Simulation summary

| Compound | Space group | System | Method | Remark | Result |
|---|---|---|---|---|---|
| Cu (111), bare | - | reaction [C11H19O2]* + Ru(tmm)(CO)3 → [C11H19O2]Ru(tmm)(CO)2* + CO (Ru(tmm)(CO)3 = tricarbonyl(trimethylenemethane)ruthenium) at a full inhibitor layer of 2,2,6,6-tetramethyl-3,5-heptanedione (enol) (bound by Hthd → C11H19O2* + ½ H2; 1.3 per nm²), slab cell with a surface area of 1.48 nm² | optB88-vdW//r2SCAN+rVV10 | not checked against measurements | E(adsorbed products) − E(separated reactants) 0.59 eV; energy of the separated products relative to the separated reactants 1.08 eV |
| half-monolayer (2×1) phase of O in triply coordinated sites on Mo(110) | - | F atom (bonded to 3 Mo of the surface) of reacted HF (split into F (on Mo) and H (on Mo)), θ = 0.89 nm⁻² | PBEsol ΔSCF on r2SCAN+rVV10 geometries | not checked against measurements; other products may be lower | F 1s core-level shift (CLS) from F bound to H in gas-phase HF after conversion to the vacuum scale by adding the adsorbate-free surface's work function -4.33 eV |
| clean Si(001)-2×1, with one P atom just under the site | - | reaction PH3(g) → PH2* + H* (dissociative adsorption) at the two atoms of one dimer (bare Si and bare Si), 2.36 nm² cell | rev-vdW-DF2//r2SCAN+rVV10 | not checked against measurements | E_rxn (product vs. separated reactants) -2.16 eV |
| nickel monosilicide | #62 | O atoms randomly occupying interstitial sites, N_defects/N_sites = 12.0/100 | r2SCAN on PBEsol geometries | a cell changed shape, which a film might not allow; not fully relaxed | estimated relative weight of Ni states in the Fermi-level PDOS 80 %; estimated relative weight of Si states in the Fermi-level PDOS 16 %; estimated relative weight of O states in the Fermi-level PDOS 4 % |
| initially bare monoclinic HfO₂ (1̄11) surface at a HCl coverage of 1.5 nm⁻² | - | A = 1.31 nm² per surface cell | HSE06//r2SCAN+rVV10 | - | HOMO level of the slab relative to vacuum -7.61 eV; vacuum-aligned CBM energy of the slab -2.01 eV |
| added Na atom in a-Si₄O₅N₂ | - | cell average, taking the minimum-energy configuration from each cell | HSE06 on r2SCAN geometries | not checked against measurements; a learned potential made the glass; charge or spin leaves the guest in some cells | trap level Et − Ev (1+/0) 3.53 eV |
| Hf₀.₅Zr₀.₅O₂ (polar orthorhombic, Pca2_1) co-doped with Al on 6.25% and Sc on 6.25% of cation sites, with charge-compensating vacancies on 3.12% of the O sublattice | - | zero pressure, one Hf₁₄Zr₁₄Al₂Sc₂O₆₂ SQS | r²SCAN | not checked against measurements; a more distorted form of the stress-free polar phase is lower; uncertain, as one strain is very soft | polycrystalline bulk modulus in the Hill approximation 190 GPa; arithmetic mean of the Voigt and Reuss shear moduli 82 GPa |
| a-InGaZnO₄ | - | O atom (bonded to 1 In, 1 Ga and 2 Zn; 2.70 Å from the defect) at an O vacancy holding one H (charge +1; as H on metal; the missing O was bonded to 1 In and 2 Zn; nearest metals Zn at 2.0 Å, In at 2.1 Å, Zn at 2.3 Å, Ga at 2.8 Å and Ga at 3.0 Å) | HSE06 on r2SCAN geometries | such values missed their lab check; a learned potential made the glass | electric quadrupole coupling constant C_Q of the O-17 nucleus -3.02 MHz |
| neutral P atom interacting with a neutral Ga atom in vacuum | - | lowest electronic state found, relative to the separated-atom limit | scalar-relativistic CCSD(T) | not checked against measurements | two-body interaction energy at 1.8 Å separation -0.143 eV; two-body interaction energy at 2 Å separation -1.374 eV |
| interstitial H near the interface of orthorhombic Hf0.5Zr0.5O2(100) on amorphous SiO2 | - | 4.1 Å into the orthorhombic Hf0.5Zr0.5O2 from interface 2, bonded to 1 O at charge +1, bonded to 1 Hf + 2 Zr at charge -1, Fermi level at the VBM of orthorhombic Hf0.5Zr0.5O2, against H2 molecules | HISS | one site in one model; the H stays a proton, with its electrons on the stack's own atoms; not checked against measurements | defect formation energy in charge state 0 2.73 eV |
| gaseous TeO(OH) | - | name: hydroxooxotellurium | ωB97M-V without VV10//ωB97X-D3(BJ) | - | permanent dipole moment 2.29 D |
| the reaction SiF3I* → SiF3* + I* on Si-terminated MnP-type RhSi(011) (axes b < a < c) | - | - | harmonic transition-state theory on optB88-vdW//rev-vdW-DF2 | the same calculation in rev-vdW-DF2 missed its lab check on barriers | log10 k_fwd (s⁻¹) at 200 °C 7.5; log10 k_fwd (s⁻¹) at 300 °C 8.4; log10 k_fwd (s⁻¹) at 400 °C 8.9; common logarithm of the rate constant of the back reaction in s⁻¹ per site, at 300 °C and unit coverages -3.1; log10 of the reaction probability per gas-surface collision at 300 °C -3.5 |
| gas-phase reaction Ti(C5Me5)Cl3 → Ti(C5Me5)Cl2 + Cl | - | - | a collision-limit estimate on PBE0-D3(BJ) | not checked against measurements | log10 of the upper-bound first-order rate constant (s⁻¹) in the high-pressure limit at 200 °C -22.6; log10 of the upper-bound first-order rate constant (s⁻¹) in the high-pressure limit at 300 °C -15.7; log10 of the upper-bound first-order rate constant (s⁻¹) in the high-pressure limit at 400 °C -10.8 |
| bare monoclinic ZrO2(-111) | - | etch step HCl(g) → Cl (on 1 Zr) + H (on 1 O) (HCl splitting its H-Cl bond, starting over Zr and O), 1.33 nm² cell | HSE06-D3(BJ)//r2SCAN+rVV10 | not checked against measurements | product energy with respect to the separated reactants -2.14 eV |
| 4H-silicon carbide | #186 | interstitial nitrogen (Nᵢ), overall spin moment 1 μB when the defect charge is 0, 0 μB when it is -1, metastable arrangement when it is -1 | DD-r2SCAN + one-dimensional multiphonon theory with HSE06 coupling | from an extrapolated curve; other routes probably dominate; such values missed their lab check badly, and real capture can be far faster | hole capture cross section by direct multiphonon emission at 300 K for the defect in charge state -1 1.3e-20 cm² |
| substrate-free Hf₀.₅Zr₀.₅O₂ film 2 cation layers thick, cut parallel to the (110) plane of the tetragonal P42/nmc crystal | - | indexed on a 3.6 × 3.6 × 5.2 Å cell, Hf and Zr in alternate planes, in-plane lattice relaxed, with areas as cut, bare, held to its symmetry | one-shot HSE06 on r2SCAN+rVV10 orbitals and geometries | not checked against measurements; the film left that phase as it relaxed, and what it became depends on the search | surface excess energy per unit area relative to the parent crystal, averaged over both sides 2.678 J/m2; relative energy with the bulk monoclinic (P21/c) phase set to zero 2317.8 meV per cation |
| formation of RhH(CH₂CHCH₂)Cl(CO)₂ from Rh(CH₂CHCH₂)(CO)₂ and HCl by gas-phase oxidative addition | - | - | r2SCAN-D4//ωB97X-D3(BJ) | the same calculation in ωB97M-V missed its lab check on activation energies | ΔH‡(298 K) relative to separated reactants on the singlet surface 32.5 kJ mol⁻¹ |
| CH₂CHCHCH on Si-terminated h-MoSi₂(101̄1) | - | - | RPBE//rev-vdW-DF2 | the same calculation in rev-vdW-DF2 missed its lab check | reaction energy of formation from gaseous CH₄ and gaseous H₂ 4.95 eV |
| DB_N (back bonds to two Ga and one Al) near the interface of Al₂O₃ with (0001)-oriented Al₀.₂₅Ga₀.₇₅N | - | 1.1 Å into the Al0.25Ga0.75N from interface 2, the N face, (000-1), of Al0.25Ga0.75N against Al2O3, total charge 0, reaction: N• + H2 → N-H + H | r2SCAN+rVV10 | one path at one site in one model; a doubtful saddle; no saddle lies above both ends; not checked against measurements | apparent activation energy relative to the separated neutral dangling bond and gas-phase H₂ 0.67 eV |
| a-Ga-Zn-O (cation ratio Ga:Zn = 1:5) | - | O atom (bonded to 4 Zn at 1.94 to 2.21 Å), undefected host, quenched structure no. 2 | r2SCAN with semicore states | such values missed their lab check; a learned potential made the glass | electric quadrupole coupling constant C_Q of the O-17 nucleus 2.49 MHz |
| c-silicon | - | oxygen-hydrogen pair (Oᵢ–Hᵢ), charge 0, spin 1/2, about Cs symmetry, nucleus: Si with 4 Si at 2.35 to 2.36 Å, 5.68 Å from the atom with the most spin, mean of 2 alike | HSE | this charge is never the stable one; probably depends on the cell's size | Voronoi spin population of the atom 0.017 electrons; s-projected spin magnetization within the atom's PAW sphere 0.004 electrons; p contribution to the site's PAW-sphere spin magnetisation 0.004 electrons |
| F_O in orthorhombic Hf₀.₅Zr₀.₅O₂ between TiN(111) electrodes with 5.6 extra O per nm² | - | in o-Hf₀.₅Zr₀.₅O₂, 7.1 Å from the electrode surface plane at interface 1, 2 Hf + 1 Zr site coordination, areal density 6.3×10¹³ cm⁻² | HSE | one site in one model; includes a false magnetism of the electrode; not checked against measurements | E_form (EF = electrode Fermi level, μ referenced to molecular F₂ and O₂) 0.98 eV |
| HfO₂ (polar orthorhombic Pca2₁) doped with Sc on 6.25% of the cation sublattice and charge-balanced by vacancies on 1.56% of O sites | - | (001) film, -3% biaxial strain, Hf₃₀Sc₂O₆₃ SQS cell, homogeneous polarization switching with polar and spacer layers interchanged | r2SCAN+rVV10 | not checked against measurements | polarisation switching barrier 75.1 meV per formula unit; energy of the polarization-reversed state with respect to the starting state, for a fixed dopant arrangement 19.8 meV per formula unit; spontaneous polarisation along c, taken as half the switched charge 58.8 μC/cm2 |
| gas-phase reaction [Hf(OiPr)4]2 → 2 Hf(OiPr)4 | - | - | a collision-limit estimate on r2SCAN-D4//PBE0-D3(BJ) | not checked against measurements | log10 of the upper-bound first-order rate constant (s⁻¹) in the high-pressure limit at 200 °C 8.6; log10 of the upper-bound first-order rate constant (s⁻¹) in the high-pressure limit at 300 °C 11.4 |